We ran r2SCAN on HSE06 geometries on the point defect As_Ge in argutite (GeO₂) (charge 0, spin 1/2, about D2h symmetry, nucleus: Ge with 6 O at 1.87 to 1.92 Å, 2.9 Å from the atom with the most spin, mean of 2 alike) (remark: this charge is never the stable one; the isotropic part lacks core polarization) and found that its isotropic ⁷³Ge hyperfine constant is -25.8 MHz and its ⁷³Ge axial hyperfine parameter b (defined by A∥ = a + 2b) is 0.03 MHz.
When the band of the O-H stretch of OH bonded to two Hf (2 modes per cell) at the reacting site before the step O-H* + RuCp2 → O-Ru(C5H5)* + CpH on hydroxylated monoclinic HfO2(-111), with 2.3 terminal OH and 2.3 bridging OH per nm² (1.3 nm² cell) is calculated with DFT-PBEsol, the average length of the bonds undergoing the stretching vibration is 0.976 Å.
When the entrance-channel complex of the protolysis NbBr₅(g) + HN(CH₃)₂(g) → Nb(N(CH₃)₂)Br₄(g) + HBr(g) (singlet) is calculated with ωB97X-D3(BJ), the molar entropy at 298 K and 1 bar referenced to the isolated reactants is -179.8 J/(mol K) and the Hirshfeld charge of the first reactant fragment is -0.17 e.
When adsorbed OH on Si-terminated TaSi₂(101̄2) carrying 11.8 pre-adsorbed O per nm² (1.53 nm² cell) is calculated with RPBE//rev-vdW-DF2 (remark: the same calculation in rev-vdW-DF2 missed its lab check on clean surfaces; the surface itself rearranges; the layer rearranges into a lower form than its reference; the layer has a lower arrangement that the search missed), the formation energy w.r.t. H₂O(g) + H₂(g) is -1.85 eV and the adsorption energy relative to that on the clean surface (positive = destabilized) is -1.18 eV.
We ran LAK on r2SCAN geometries on an O atom (bonded to 2 Ga and 1 Zn at 1.84 to 1.94 Å) in amorphous gallium-zinc oxide (1:2 Ga:Zn) (defect-free, quenched sample 4) (remark: such values missed their lab check; a learned potential made the glass) and found that its C_Q(¹⁷O) is 5.14 MHz.
When the band of the Ge-N stretch of N bonded to two C and Ge (mixed with the motion of the slab's own bonds; the lower in wavenumber of 2 such; one mode per cell) at the reacting site after the step Ge-H* + Hf(NEtMe)4 → Ge-NEtMe* + HfH(NEtMe)3 on 2×1-reconstructed (100) face of germanium with one hydrogen atom chemisorbed on every dimer atom (1.3 nm² cell) is calculated with DFT-PBEsol (remark: not checked against measurements; the product may have lower forms), the absolute IR intensity A per cell (E-field perpendicular to the surface) is 2.2 km/mol.
We ran harmonic transition-state theory on RPBE//rev-vdW-DF2 on the HfSi(210) surface reaction SiH₂CH₃* → SiHCH₃* + H* (Si-terminated slab, cell edges b < c < a) and found that its 200 °C forward rate constant, log10(k/s⁻¹) is 10.6, its 300 °C forward rate constant, log10(k/s⁻¹) is 11.0, its 400 °C forward rate constant, log10(k/s⁻¹) is 11.4 and its log10 of the reverse rate constant in s⁻¹ at 300 °C, per site at unit coverages is 11.9.
When the C_Si–Naᵢ complex in Si (net spin 0 μB at charge +1 and 1 μB at charge 0) is calculated with DFT-HSE06 (remark: one charge is never the lowest (negative U); the pair isn't bound at some charges; one vibration describes it poorly; such barriers missed their lab check, and real ones can be far lower), the classical hole trapping barrier from configuration-coordinate potential energy curves, defect charge 0 before capture is 0.00 eV.
When the etch step F2(g) → F (on 1 O) + F (on 1 W) (F2 breaking its F-F bond) on bare monoclinic WO3(001) (1.08 nm² cell) is calculated with r2SCAN+rVV10 (remark: not checked against measurements), the E_ads of the reactant prior to reaction (more negative = stronger binding) is -0.32 eV and the reaction energy referenced to the separated reactants is -1.56 eV.
We ran ωB97M-V//ωB97X-D3(BJ) on the gas-phase dissociation PtCpMe3⁻ (rearranged) → PtMe3 + Cp⁻ (remark: not checked against measurements) and found that its 0 K dissociation energy is 1.77 eV.
When Bi-for-Ta substitution in amorphous Ta₄N₅ (mean over sites) is calculated with PBEsol on r2SCAN geometries (remark: not checked against measurements; a learned potential made the glass), the substitution energy relative to bulk Bi and bulk Ta is 4.24 eV.
When an In atom (bonded to 5 O; 4.00 Å from the defect) at interstitial H (charge -1; as H on metal; nearest metals Zn at 1.6 Å, In at 1.9 Å, In at 2.8 Å, Ga at 3.1 Å and In at 3.4 Å) in amorphous In-Ga-Zn-O (In:Ga:Zn = 3:2:1) is calculated with DFT-r2SCAN (remark: such values missed their lab check, which had only other elements; a learned potential made the glass; usually not the lowest form at this charge; includes a lasting rearrangement of the glass; the sign means little, as η is near 1), the ¹¹⁵In NQCC (C_Q) is -111 MHz and the electric field gradient asymmetry parameter is 0.95.
When CH₂OH on CH₃-precovered Ru(0001) (5.9 CH₃/nm²) (1.02 nm² cell) is calculated with RPBE//rev-vdW-DF2 (remark: the same calculation in rev-vdW-DF2 missed its lab check on clean surfaces), the ΔE_form with CH₄, H₂O and H₂ gases as the energy reference is 1.95 eV and the adsorption energy relative to that on the clean surface (positive = destabilized) is 0.24 eV.
When the reaction dmap* + CH3CH2OH* → Hdmap* + CH3CH2O* on Cu(111) (Hdmap: 1-dimethylamino-2-propanol, dmap: 1-dimethylamino-2-propoxide) is calculated with optB88-vdW//rev-vdW-DF2 (remark: not checked against measurements), the reaction energy E_rxn, non-interacting separate adsorbates is 0.19 eV.
We ran DFT-r2SCAN on the F_O–Hᵢ complex in tetragonal ZrSiO₄ (#141) (charge 0, C1 symmetry, local vibrational mode: the 2nd highest of 4, a bend or wag of H across its bond to Si) and found that its ν_harm is 1371 cm^-1 and its harmonic frequency with ¹⁸O substituted for ¹⁶O at a nearby O site is 1370 cm^-1.
When a surface W atom (bonded to 10 W, and to Nb and Cl of the adsorbate; level with the adsorbate-free surface's top heavy atom; one of 4 alike) beside reacted NbCl5 (split into Cl2Nb (on W) and 3 × Cl (on W)) on clean W(110) (coverage 0.88 per nm²) is calculated with RPBE ΔSCF on r2SCAN+rVV10 geometries (remark: its lab check passed, but had no case like this; other products may be lower), the W 4f7/2 core-level binding energy relative to E_F (calibrated against one experimental peak) is 31.20 eV and the ΔE_B(W 4f7/2) relative to the substrate line is -0.19 eV.